DFT results

Chevrel-phase EuMo6Se8; r2SCAN; average net Bader charge per Eu atom: 1.59 e; average net Bader charge per Mo atom: 0.84 e; average net Bader charge per Se atom: -0.83 e
Ba3 O9 Pa1 Zr2 (P-3m1, #164); r2SCAN; saturation magnetic polarisation Js: 0.048 T; spin polarization ratio at the Fermi level: 75 %
B2 Ru5 Zn1 Zr2 (P4/mbm, #127); r2SCAN; plasma frequency ωp: 3.47 eV; rms electron group velocity at EF: 2.90 ×10⁵ m/s; ρλ: 13.1 ×10⁻¹⁶ Ω m²; minimum unscreened plasma frequency: 2.89 eV; largest intraband plasma frequency: 4.40 eV; ρλ product along the best axis: 8.90 ×10⁻¹⁶ Ω m²
WMoTeSe3 (P3m1); r2SCAN+rVV10; electron occupation of the 5d subshell per tungsten atom: 5.0; occupied W 5d band center relative to the valence band maximum: -3.40 eV; electron occupation of the 4d subshell per molybdenum atom: 5.4; occupied Mo 4d band center relative to the valence band maximum: -2.82 eV; electron occupation of the 5s subshell per tellurium atom: 1.8; occupied Te 5s band center relative to the valence band maximum: -11.38 eV
Li2 Na1 Np3 Se6 (C2/m, #12); r2SCAN; effective mass of electrons: 0.46 m₀
Cu5Zn5Ga2 (R-3m); r2SCAN; ΔEf: -0.06 eV atom⁻¹
TlZrF5 (P21/c); r2SCAN; principal EFG component Vzz at the Tl site: -5.50 ×10²¹ V/m²; EFG asymmetry parameter η at the Tl site: 0.53; principal EFG component Vzz at the Zr site: -7.76 ×10²¹ V/m²; EFG asymmetry parameter η at the Zr site: 0.27; magnitude of CQ(Zr): 33.0 MHz; maximum zirconium nuclear quadrupole resonance (NQR) frequency: 9.77 MHz
Cs2NaMoCl6 double perovskite (Fm-3m, #225); r2SCAN+U+rVV10 shifted to the HSE06 gap; absorption threshold for vertical transitions at α = 10 μm⁻¹: 5.15 eV; direct-transition absorption coefficient α(589 nm): 0.00 per μm; ideal PCE at 0.5 μm absorber thickness (direct transitions only): 0.0 %